Crystal & Symmetry & Case & Functional & Remark & Result & experimental value \\
\hline
Ga$_6$N$_2$P$_2$SbAs & P1 & - & PET-MAD-S 1.6 (machine-learned potential) & - & mean atomic volume 18.3 Å^3/atom & - \\
Hf$_2$ZrTi$_3$N$_6$ & C2/m & +0.8% axial strain in the [100] direction & HSE03+SOC & - & mean atomic volume 10.6 Å^3/atom & - \\
Ge$_2$Sn$_3$ & R3m & +4.5% biaxial strain in (0001), no Poisson relaxation & r2SCAN meta-GGA & without LO-TO splitting & ω$_{max}$(Γ) 210 cm⁻¹ & - \\
Y3Au2Ga & P4/mmm & - & DFT (PBEsol) & - & elastic stiffness c33 123.8 GPa; elastic stiffness c44 41.17 GPa; isotropic Poisson ratio (VRH) 0.319; polycrystalline longitudinal sound velocity 3.840 km s⁻¹; polycrystalline transverse sound velocity 1.979 km s⁻¹; Debye temperature from elastic constants 234.5 K & - \\
Cd3Al3SbAs2Se3 & Cm & - & r2SCAN-L & - & hole effective mass m$_h$* harmonically averaged over directions 0.241 m_e; E$_{mix}$ (ref. CdAlAsSe and CdAlSbSe, both R3m) -0.229 meV per atom & - \\
Pb$_3$SnO & Pm$\bar{3}$m & - & DFT-LDA & - & E$_{form}$ -0.39 eV/atom & - \\
wurtzite AlSb & - & +0.75% equibiaxial strain in (0001) & r2SCAN meta-GGA & - & a 4.392 Å; c-axis length 7.160 Å; volumetric mass density 4.130 g/cm3; ⟨d$_{NN}$⟩ 2.688 Å; distance from antimony to the closest atom in its first coordination shell 2.688 Å; distance from Sb to its farthest first-shell neighbor 2.688 Å & unstrained AlSb (cubic, F-43m): density = 4.26 g/cm³ (298 K) \\
GaAlPSb & P$\bar{4}$m2 & 4.5 GPa & DFT (PBEsol) & without LO-TO splitting & ω$_{max}$(Γ) 421 cm⁻¹ & - \\
Ba2Sr2Ti2Te7Se & P1 & at 4 GPa & r2SCANh & - & theoretical band gap E$_g$ 1.26 eV & - \\
AgTlTe & P-6m2 & - & HSE06 hybrid DFT & - & theoretical minimum direct band gap 0.842 eV & - \\
HfRhPdAg & Pmmm & - & r2SCAN meta-GGA & - & E$_{form}$ -0.62 eV/atom & - \\
Cs$_2$CaCd$_2$S$_4$ & C2/m & in the unit cell of Cs$_2$CaCd$_2$Se$_4$ & DFT (PBEsol) & - & low-frequency dielectric constant 15.4 & - \\
Al$_2$PAs & P2$_1$/m & - & DFT (PBEsol) & - & mean atomic volume 22.4 Å^3/atom & - \\
SrAu$_2$Cd & R$\bar{3}$m & - & SevenNet-0 (machine-learned potential) & - & E$_{form}$ -0.59 eV/atom & - \\
Hf$_4$PtZn & Cmmm & - & WC & - & density of states within about 0.2 eV of the Fermi energy 0.626 states/eV per atom & - \\
Zr$_2$TiS$_3$H$_3$I$_3$ & Cm & in the unit cell of Zr$_2$TiS$_3$H$_3$Br$_3$ & r2SCAN+D3(BJ) & - & ⟨d$_{NN}$⟩ 2.295 Å; mean distance between the iodine site and the 6 closest atoms 2.856 Å & - \\
TiRu$_2$P$_2$ & I4/mmm & - & HSE06 hybrid DFT & doubtful: it includes the strain energy of another functional's geometry & E$_{form}$ -0.84 eV/atom & - \\
La$_4$SeO$_3$ & Pm$\bar{3}$m & - & optPBE-vdW & - & bulk elastic modulus 97 GPa & - \\
PbMg$_4$SeTe$_4$ & I4/mmm & 2 GPa & r2SCAN meta-GGA & without LO-TO splitting & ω$_{max}$(Γ) 229 cm⁻¹ & - \\
Ga$_4$AlP$_3$Sb$_2$ & R3m & - & PET-MAD-S 1.6 (machine-learned potential) & - & Voigt–Reuss–Hill shear modulus 38.92 GPa; Young's modulus (Voigt–Reuss–Hill average) 97.32 GPa; elastic stiffness c11 120.2 GPa; elastic stiffness c12 37.67 GPa; elastic stiffness c13 33.00 GPa; elastic stiffness c33 137.5 GPa & - \\
TiVAl$_6$ & P4/mmm & - & DFT-LDA & - & theoretical band gap E$_g$ 0.00 eV & - \\
Ga$_4$As$_2$BiP & I$\bar{4}$ & - & AM05 & - & mean atomic volume 24.6 Å^3/atom & - \\
Sr$_2$Pd$_3$Ge & R$\bar{3}$m & - & r2SCAN meta-GGA & - & c-axis resistivity–mean free path product 11.43 10⁻¹⁶ Ω m² & - \\
TlK2InCl4 & P2/m & - & DFT (PBEsol) & - & Debye temperature from elastic constants 160.8 K & - \\
GeSi$_2$C$_2$Sn & P3m1 & - & DFT (PBEsol) & - & density of states within about 0.2 eV of the Fermi energy 0.169 states/eV per atom & - \\
GaMoO$_4$F & P4/nmm & 8 GPa & HSE06 hybrid DFT & - & theoretical minimum direct band gap 4.816 eV & - \\
BaAg$_2$SeTe & P3m1 & - & DFT (PBEsol) & doubtful: the cell is unstable against strain in DFT & elastic stiffness c11 76.42 GPa; elastic stiffness c12 37.29 GPa; elastic stiffness c13 34.64 GPa; elastic stiffness c33 75.33 GPa; elastic stiffness c44 -23.75 GPa & - \\
AgInTe$_2$ & I$\bar{4}$2d & 0.5 GPa & HISS & - & frequency of the lowest Γ-point optical mode (negative values denote imaginary frequencies) 33.29 cm⁻¹ & - \\
Al4P3As & P-4m2 & -1.6% uniaxial strain along [100] & revTPSS & - & E(ε) − E(0) 2.115 meV per atom; σ (uniaxial, tension positive) -1.997 GPa & - \\
NbRh2Al & Fm-3m & - & DFT-LDA & without LO-TO splitting & ω$_{max}$(Γ) 292 cm⁻¹ & - \\
HfNbSi$_2$C$_4$ & P3m1 & - & MACE-MPA-0 (machine-learned potential) & - & Voigt–Reuss–Hill shear modulus 42.58 GPa; Young's modulus (Voigt–Reuss–Hill average) 117.0 GPa; elastic stiffness c11 240.0 GPa; elastic stiffness c12 106.1 GPa; elastic stiffness c13 101.8 GPa; elastic stiffness c33 295.2 GPa & - \\
Al$_3$GaN$_4$ & P$\bar{4}$3m & - & PET-MAD-S 1.6 (machine-learned potential) & - & mean atomic volume 10.7 Å^3/atom & - \\